{"formula": "Q³ α-cristobalite SiO2(101) surface (4.9 SiOH nm⁻²)", "case": "band of the O-H stretch of OH bonded to Hf (2 modes per cell) at the reacting site before the step O-Hf(NEtMe)(OH)2* + H2O → O-Hf(OH)3* + HNEtMe (earlier: Hf(NEtMe)4 binds at O-H and loses NEtMe as HNEtMe, then H2O replaces the grafted group's NEtMe with OH, releasing HNEtMe (twice)), 1.6 nm² surface cell", "xc": "PBEsol", "remark": "not checked against measurements; rough, from few k-points", "in-plane IR intensity per cell (x + y) [km/mol]": 180}
{"formula": "hydroxylated monoclinic HfO2(-111), with 2.3 terminal OH and 2.3 bridging OH per nm²", "case": "band of the O-H stretch of weakly hydrogen-bonded OH bonded to Al and Hf (one mode per cell) at the reacting site after the step O-H* + AlEt3 → O-AlEt2* + C2H6, 1.3 nm² cell", "xc": "PBEsol", "remark": "not checked against measurements; the product may have lower forms; rough, from few k-points", "in-plane IR intensity per cell (x + y) [km/mol]": 110}
{"formula": "(0001) surface of β-Si3N4 bearing 6.0 OH and 6.0 NH per square nanometer", "case": "band of the O-H stretch of hydrogen-bonded OH bonded to Si (3 modes per cell) at the reacting site before the step O-H* + HfCl4 → O-HfCl3* + HCl, 1.5 nm² surface cell", "xc": "rev-vdW-DF2", "remark": "not checked against measurements", "IR band intensity per simulation cell (electric field along the surface normal) [km/mol]": 19}
{"formula": "(2×2)-O/Ru(0001), 0.25 ML in hcp hollow sites", "case": "band of the Ru-C stretch of CH3 bonded to Ru (one mode per cell) at the reacting site after the step InMe3 → InMe2* + Me*, 1.0 nm² surface cell", "xc": "r²SCAN+rVV10", "remark": "not checked against measurements; the product may have lower forms", "IR band intensity per simulation cell (electric field along the surface normal) [km/mol]": 2.0}
{"formula": "bare Mo(110)", "case": "band of the rock of CH3 bonded to N (mixed with the antisymmetric N-C stretch of CH3 bonded to N; the 4th highest in wavenumber of 4 such; one mode per cell) at the reacting site before the step NMe2* → MeN=CH2* + H* (earlier: NMe2 is adsorbed alone), 1.1 nm² cell", "xc": "PBEsol", "remark": "not checked against measurements", "IR band intensity per simulation cell (electric field along the surface normal) [km/mol]": 0.0}
{"formula": "bare Ge(100), with buckled dimers (p(2×2))", "case": "band of the twist of CH2 bonded to C and N (mixed with the rock of CH3 bonded to C; 4 modes per cell) at the reacting site after the step Hf(NEtMe)4 → Hf(NEtMe)3* + NEtMe*, 1.3 nm² cell", "xc": "rev-vdW-DF2", "remark": "not checked against measurements; the product may have lower forms", "IR band intensity per simulation cell (electric field along the surface normal) [km/mol]": 1.8}
{"formula": "H-terminated Si(100)-(2×1) (one H per dimer atom)", "case": "band of the bend of CH bonded to two C (mixed with the C-C stretch of CH bonded to two C; bend of CH bonded to two C and Si; the 4th highest in wavenumber of 7 such; one mode per cell) at the reacting site after the step Si-H* + CoCp2 → Si-C5H5* + CoH(C5H5), 1.2 nm² surface cell", "xc": "PBEsol", "remark": "not checked against measurements; the product may have lower forms; rough, from few k-points", "in-plane IR intensity per cell (x + y) [km/mol]": 47}
{"formula": "NH2/H-terminated GaN(10-10) (one NH2 on each surface Ga, one H on each surface N)", "case": "band of the rock of NH2 bonded to Ga (mixed with the wag of NH2 bonded to Ga and Hf; twist of NH2 bonded to Ga and Hf; the higher in wavenumber of 2 such; one mode per cell) at the reacting site after the step N-H* + HfCl4 → N-HfCl3* + HCl, 1.0 nm² surface cell", "xc": "PBEsol", "remark": "not checked against measurements; the product may have lower forms; rough, from few k-points", "in-plane IR intensity per cell (x + y) [km/mol]": 79}
{"formula": "amorphous InGaZnO4 surface model (OH coverage = 6.9 nm⁻²)", "case": "band of the bend of OH bonded to Ga (the higher in wavenumber of 2 such; one mode per cell) at the reacting site before the step O-H* + SiMe3(NMe2) → O-SiMe3* + HNMe2, 1.2 nm² surface cell", "xc": "PBEsol", "remark": "not checked against measurements; one small patch, and a learned potential made the glass; rough, from few k-points", "in-plane IR intensity per cell (x + y) [km/mol]": 94}